DFT results

Calculations on the gas-phase reaction SbH2Et → SbH2 + Et with ωB97M-V//PBE0-D3(BJ) yield a bond dissociation enthalpy at 298 K of 222.8 kJ/mol, a Gibbs energy of reaction at 298 K and 1 bar of 171 kJ/mol, a Gibbs energy of reaction at 500 K and 1 bar of 135 kJ/mol and a Gibbs energy of reaction at 700 K and 1 bar of 100 kJ/mol.

Calculations on the gas-phase reaction GeH2(C2H4) → GeH2 + C2H4 with ωB97M(2)//PBE0-D3(BJ) (remark: not checked against measurements) yield a bond dissociation enthalpy at 298 K of 74.0 kJ/mol.

Calculations on the gas-phase reaction AsMe2(nPr) → AsMe2 + nPr with ωB97M-V//PBE0-D3(BJ) yield a bond dissociation enthalpy at 298 K of 260.3 kJ/mol, a Gibbs energy of reaction at 298 K and 1 bar of 204 kJ/mol, a Gibbs energy of reaction at 500 K and 1 bar of 165 kJ/mol and a Gibbs energy of reaction at 700 K and 1 bar of 126 kJ/mol.

With ωB97M(2)//PBE0-D3(BJ), we obtain for the gas-phase reaction TiCl4(SMe2) → TiCl4 + Me2S (remark: not checked against measurements) a bond dissociation enthalpy at 298 K of 51.0 kJ/mol.

Calculations on the gas-phase reaction P(vinyl)3 → P(vinyl)2 + vinyl with ωB97M(2)//PBE0-D3(BJ) (remark: not checked against measurements) yield a bond dissociation enthalpy at 298 K of 316.1 kJ/mol.

Calculations on the gas-phase reaction SeHEt → SeH + Et with ωB97M-V//PBE0-D3(BJ) yield a bond dissociation enthalpy at 298 K of 256.0 kJ/mol, a Gibbs energy of reaction at 298 K and 1 bar of 210 kJ/mol, a Gibbs energy of reaction at 500 K and 1 bar of 178 kJ/mol and a Gibbs energy of reaction at 700 K and 1 bar of 146 kJ/mol.

Calculations on the gas-phase reaction GaBr3(NH2Me) → GaBr3 + MeNH2 with CCSD(T)//PBE0-D3(BJ) yield a bond dissociation enthalpy at 298 K of 143.5 kJ/mol.

With CCSD(T)//PBE0-D3(BJ), we obtain for the gas-phase reaction GaH2(NMe2) → GaH(NMe2) + H (remark: not checked against measurements) a bond dissociation enthalpy at 298 K of 348.1 kJ/mol.

With r²SCAN-D4//PBE0-D3(BJ), we obtain for the gas-phase reaction Ta(NEt2)5 → Ta(NEt2)4 + NEt2 (remark: not checked against measurements) a bond dissociation enthalpy at 298 K of 247.7 kJ/mol.

Calculations on the gas-phase reaction TaI → Ta + I with CCSD(T)//PBE0-D3(BJ) (remark: spin-orbit coupling is treated only roughly; a ground state's spin is unsure) yield a bond dissociation enthalpy at 298 K of 251.4 kJ/mol.

With r²SCAN-D4//PBE0-D3(BJ), we obtain for the gas-phase reaction BCl2(NMe2) → BCl2 + NMe2 (remark: not checked against measurements) a bond dissociation enthalpy at 298 K of 483.1 kJ/mol.

Calculations on the gas-phase reaction W(CO)5(NCMe) → W(CO)5 + MeCN (NCMe: acetonitrile) with PBE0-D3(BJ) (remark: this method missed its lab check) yield a bond dissociation enthalpy at 298 K of 149.0 kJ/mol and a reaction entropy at 298 K and 1 bar of 155 J/(mol K).

Calculations on the gas-phase reaction Cu(nacnac)(CNMe) → Cu(nacnac) + CNMe (CNMe: methyl isocyanide, nacnac: N,N'-dimethyl-2,4-pentanediiminato) with PBE0-D3(BJ) (remark: this method missed its lab check) yield a bond dissociation enthalpy at 298 K of 148.3 kJ/mol and a reaction entropy at 298 K and 1 bar of 134 J/(mol K).

Calculations on the gas-phase reaction Sn(CF3)Cl3 → Sn(CF3)Cl2 + Cl with ωB97M(2)//PBE0-D3(BJ) yield a bond dissociation enthalpy at 298 K of 359.0 kJ/mol.

With CCSD(T)//PBE0-D3(BJ), we obtain for the gas-phase reaction SnMe3(OH) → SnMe2(OH) + Me a bond dissociation enthalpy at 298 K of 290.1 kJ/mol.

With ωB97M(2)//PBE0-D3(BJ), we obtain for the gas-phase reaction CrCl4 → CrCl3 + Cl a bond dissociation enthalpy at 298 K of 274.9 kJ/mol.